{"compound": "AlB2-type ZrB2", "space_group": "P6/mmm", "system": "holes", "method": "r2SCAN + SOC", "remark": "The undoped crystal's own electrons and holes change the coefficient by 10 μV/K or more up to 10²¹ per cm³ at 300 K, up to 10²¹ at 600 K and up to 10²¹ at 900 K, and the second set's often at heavier doping and lower temperature too. Those values, of which some even have their sign reversed, hang on the overlap, and on giving electrons and holes the same relaxation time. r2SCAN can close a real gap. HSE06 gives these bands no gap", "S at carrier concentration 1e+18 cm⁻³ and T = 900 K [uV/K]": -33, "S at carrier concentration 1e+19 cm⁻³ and T = 900 K [uV/K]": -33, "S at carrier concentration 1e+20 cm⁻³ and T = 900 K [uV/K]": -33, "S at carrier concentration 1e+21 cm⁻³ and T = 900 K [uV/K]": -33}
{"compound": "C6H8Cl2N2O2Zn", "space_group": "Pc", "system": "electrons", "method": "r2SCAN + SOC", "remark": "The electrons are so heavy that they may hop rather than move in bands, which the calculation assumes", "S at carrier concentration 1e+18 cm⁻³ and T = 900 K [uV/K]": -781, "S at carrier concentration 1e+19 cm⁻³ and T = 900 K [uV/K]": -583, "S at carrier concentration 1e+20 cm⁻³ and T = 900 K [uV/K]": -384, "S at carrier concentration 1e+21 cm⁻³ and T = 900 K [uV/K]": -182}
{"compound": "paraelectric SbSI", "space_group": "Pnma", "system": "electrons", "method": "HSE06 + SOC", "S at carrier concentration 1e+18 cm⁻³ and T = 900 K [uV/K]": -644, "S at carrier concentration 1e+19 cm⁻³ and T = 900 K [uV/K]": -446, "S at carrier concentration 1e+20 cm⁻³ and T = 900 K [uV/K]": -250, "S at carrier concentration 1e+21 cm⁻³ and T = 900 K [uV/K]": -80}
{"compound": "HfZr3O8", "space_group": "I-42m", "system": "free carriers (electrons)", "method": "r2SCAN + SOC", "S at carrier concentration 1e+18 cm⁻³ and T = 900 K [uV/K]": -698, "S at carrier concentration 1e+19 cm⁻³ and T = 900 K [uV/K]": -501, "S at carrier concentration 1e+20 cm⁻³ and T = 900 K [uV/K]": -311, "S at carrier concentration 1e+21 cm⁻³ and T = 900 K [uV/K]": -170}